{"compound": "CoNi2Sn4", "space_group": "R-3m", "system": "Mn substituting for Ni, 1 in 8", "method": "HSE12s", "density of states N(E) averaged over approximately EF ± 0.4 eV [states/eV per atom]": 0.347, "spin polarization near the Fermi level [%]": -4.55, "maximum atom-resolved spin moment [μB]": 4.299}